- Fe2Co2Pd3 in R3m, +0.8% (0001) biaxial strain: MACE-MPA-0 (machine-learned potential) V/N 13.6 Å^3/atom
- Zr4Ta4SiGe3 in Pm, in the unit cell of Zr4Mo4SiGe3: PBEsol elastic-constant Debye temperature T_D 402.7 K
- CsZn4P2As in P4/mmm: MS0 (remark: doubtful: the gap is so narrow that the bands may be inverted) harmonic mean of the directional hole effective masses 0.295 m_0
- Co3Pd in P-6m2, spins ferromagnetic: HSE06 magnetization M 1.45 μB/atom
- Ti4Nb4W4CoCu3 in P-43m: HSE06 DOS within ~0.4 eV of E_F 0.628 states/eV per atom, spin polarization around the Fermi energy 7.47 %, maximum site-projected spin moment 1.846 μB
- Pb2ZrSnO6 in Pmm2, -1% biaxial strain in the (001) plane: HSE06 computed energy gap 3.86 eV
- TaRhCoCd in I-4m2: r2SCAN DOS within ~0.2 eV of E_F 0.397 states/eV per atom, average electron speed at the Fermi level 4.868 10⁵ m/s
- Nb2Pd7 in C2/m: r2SCAN crystallographic density D_x 10.91 g/cc, average nearest-neighbour interatomic distance 2.574 Å, unit-cell parameter a 4.892 Å, unit-cell edge length b 9.211 Å, unit-cell edge length c 6.748 Å, conventional unit cell angle β 111.2 degrees
- MgCdHg2Te4 in R3m: PET-MAD-S 1.6+D3(BJ) (machine-learned potential) lowest optical phonon frequency at Γ (imaginary shown as negative) 13.51 cm⁻¹
- Pb2SbTe2Se in Pm: r²SCAN+rVV10 V/N 32.7 Å^3/atom
- Ti3Ru2Cu in P4/mmm: PBEsol DOS within ~0.4 eV of E_F 0.681 states/eV per atom
- GdAgS2 in I41md: r2SCAN magnetization M 1.75 μB/atom
- lanthanum bismuthide in Pm-3m: HSE06 computed energy gap 0.00 eV; vs experimental value: LaBi (NaCl type, Fm-3m): band gap = 0 eV (a metal, no gap)
- BaCaCu8P4 in C2/m: MACE-MPA-0 (machine-learned potential) V/N 16.8 Å^3/atom
- Y6AsBi3Sb2 in C2, uniaxially strained by +3% along [100]: vdW-DF-C09 DOS within ~0.4 eV of E_F 0.177 states/eV per atom
- Zn3SnHg2S6 in P1: MACE-MPA-0 (machine-learned potential) V/N 24.2 Å^3/atom